DFT results

Calculations on the etch step HBr(g) → Br (on 1 Zr) + H (on 1 O) (HBr splitting its H-Br bond, starting over Zr and O) on fluorinated monoclinic ZrO2(-111), with 18.0 F per nm² (in-plane cell area of 1.33 nm²) with r2SCAN+rVV10 (remark: the surface is metastable, as it has a lower form; charges from the smooth valence density) yield a transition-state Bader charge summed over all atoms of the incoming gas of 0.13 e.
With r2SCAN+rVV10, we obtain for the etch step (*NH)(*O)2SiF + CH3F(g) → (*NH)(*O)SiF2 + *OCH3 (CH3F breaking the Si-O back bond; NH in place of one of the site's O neighbours) on α-cristobalite SiO₂(101) surface with 4.9 single silanols/nm² (in-plane cell area of 1.63 nm²) (remark: charges from the smooth valence density) a transition-state Bader charge summed over all atoms of the incoming gas of -0.14 e and a q_Bader summed over the atoms from the gas (adsorbed product state) of -0.27 e.
With r2SCAN+rVV10, we obtain for the etch step (*N)2SiF2 + HCOOH(g) → (*N)SiF2(OCHO) + *NH (HCOOH breaking the Si-N back bond; once the site has reacted with 1 HF; the site also has a dative bond to *NH2) on β-Si3N4(0001) with 6.0 NH2 and 6.0 NH per nm² (1.50 nm² cell) (remark: other bonds change too; charges from the smooth valence density) a q_Bader summed over the atoms from the gas (adsorbed product state) of -0.38 e.